Calculated properties

spinel LiCo$_{2}$O$_{4}$, neutral lithium-on-cobalt antisite defect, 28-atom supercell | BEEF-vdW | N(E) within ~0.4 eV of E$_{F}$: 0.579 states/eV per atom | spin polarization near the Fermi level: -67.85 % | total magnetization of the cell: 6 μB | highest spin magnetic moment among all atomic sites: 0.691 μB